{"compound": "Si-terminated bare CoSi2(111) surface (outermost trilayer Si-Co-Si)", "system": "surface Co atom (bonded to 7 Si, and to Cl of the adsorbate; 0.5 Å below the adsorbate-free surface's top heavy atom) beside reacted SiHCl3 (split into Cl2Si (on Co and Si), H (on Si) and Cl (on Co and Si)), at a coverage of 0.91/nm²", "method": "PBEsol ΔSCF on r²SCAN+rVV10 geometries", "remark": "its lab check passed, but had no case like this; its calibration, in a metal, may not carry over; other products may be lower", "Co 2p3/2 core-level binding energy relative to E_F (calibrated against one experimental peak) [eV]": 778.32}